First-principles data

[hybrid DFT (HSE06)] Ta-Ti-Pt compound TaTiPt₁₀ (Pmmm, No. 47): density of states within about 0.4 eV of the Fermi energy = 0.545 states/eV per atom